Computed values

gas-phase reaction Ru(EtCp)(dmpd) + SiH(NH2)3 → RuH(EtCp) + Si(NH2)3(CH(C(CH2)(CH3))2), second reactant: a molecular model of a hydride on nitride; surface modeled: silicon nitride; dmpd: 2,4-dimethylpentadienyl by PW6B95-D3(BJ)//ωB97X-D3(BJ) (remark: not checked against measurements; DFT didn't confirm the whole path; the saddle lies below the separated products; part of the path wasn't followed, so the barrier may be higher) -> enthalpy of the singlet transition state relative to the separated reactants at 298 K 125.0 kJ/mol